Tl3CmBr6 (space group P21/c); r2SCAN+rVV10; mean Bader basin volume (Tl): 32.0 Å³; mean Bader basin volume (Cm): 20.0 Å³; mean Bader basin volume (Br): 39.0 Å³
Na2RuNbO6 (sodium ruthenium niobium oxide) (space group P21/c); r2SCAN; mean Bader basin volume (Na): 7.9 Å³; mean Bader basin volume (Ru): 9.6 Å³; mean Bader basin volume (Nb): 8.9 Å³; mean Bader basin volume (O): 13.1 Å³